GGA-PBEsol predicts that monoclinic ordered Mo₁.₅W₁.₅Pt (space group #5) has a density of electronic states g(E) within roughly 0.4 eV on either side of the Fermi level of 0.792 states/eV per atom, a G_VRH of 111.7 GPa, an E_Hill of 297.6 GPa, a highest Γ-point phonon frequency of the simulation cell of 237.6 1/cm, an energy relative to the composition-weighted average of Mo₃Pt and W₃Pt in their P2/m forms of -2.108 meV atom⁻¹ and a Poisson's ratio (Hill) of 0.332.